Within r2SCAN, tetragonal LiYS<sub>2</sub> (I-42d) is found to have a volume of 25.6 Å³/atom.
Within r2SCAN+rVV10, rhombohedral Hg<sub>2</sub>GeBi<sub>4</sub> (R-3m) is found to have a net spin moment of 0.00 Bohr magnetons per atom.
cubic Nb<sub>4</sub>Fe<sub>3</sub>Ge (Im-3m) was studied in r2SCAN, where its bulk elastic modulus equals 181 GPa.
Within r2SCAN+rVV10, orthorhombic SiS<sub>2</sub> (Pna2<sub>1</sub>) (no spin) is found to have a formation energy of -0.72 eV/atom. As measured, SiS2 (Ibam) has a formation enthalpy of -250.6 kJ/mol (298 K).
Within r2SCAN+rVV10, orthorhombic LaTiAs<sub>2</sub> (Pbcm) is found to have a volume of 23.5 Å³/atom.
The (-111) surface of CsK4BaMg8Ga8(NO)F48·2H2O (P1) was studied in r2SCAN (remark: may be polar), where its surface formation energy equals 0.60 J m⁻².
BaCrHfO6 (P-1) was studied in r2SCAN, where its density equals 6.05 g cm⁻³, its E<sub>compound</sub> − E<sub>competing</sub> phases equals 60 meV per atom and its atomization energy per atom equals 6.14 eV/atom.
Within r2SCAN+rVV10, rhombohedral AgPtSe<sub>2</sub> (R3m) is found to have a density of 8.91 g cm⁻³, an E<sub>compound</sub> − E<sub>competing</sub> phases of 192 meV per atom, an atomization energy per atom of 3.81 eV/atom and an electronic density of states at the Fermi level N(E<sub>F</sub>) of 0.56 per eV per atom.
Within SCAN, tetragonal K<sub>3</sub>ZrSeBrF<sub>4</sub> (I4mm) is found to have a net spin moment of 0.00 Bohr magnetons per atom.
rhombohedral MgAlSb (R-3m) was studied in r2SCAN+rVV10, where its formation energy equals -0.18 eV/atom.
Within r2SCAN, triclinic PbIrO<sub>4</sub> (P1) (remark: the magnetic order is undecided) is found to have a net spin moment of 0.24 Bohr magnetons per atom.
Within r2SCAN, orthorhombic Pt<sub>2</sub>IrO<sub>6</sub> (Pnnm) (remark: the magnetic order is undecided) is found to have a net spin moment of 0.00 Bohr magnetons per atom.
Within r2SCAN, Ba2CuInS4 (C222) is found to have a net spin moment of 0.00 Bohr magnetons per atom.
PdAl2O4 (Imma) was studied in r2SCAN, where its density equals 5.23 g cm⁻³, its E<sub>compound</sub> − E<sub>competing</sub> phases equals 283 meV per atom and its atomization energy per atom equals 5.48 eV/atom.
Within r2SCAN+rVV10, monoclinic Lu<sub>2</sub>In<sub>3</sub>P<sub>5</sub> (Pm) is found to have a density of 6.00 g cm⁻³, an E<sub>compound</sub> − E<sub>competing</sub> phases of 50 meV per atom, an atomization energy per atom of 4.37 eV/atom and an electronic density of states at the Fermi level N(E<sub>F</sub>) of 0.03 per eV per atom.
LaTiVO6 (P-1) was studied in r2SCAN, where its formation energy equals -3.20 eV/atom.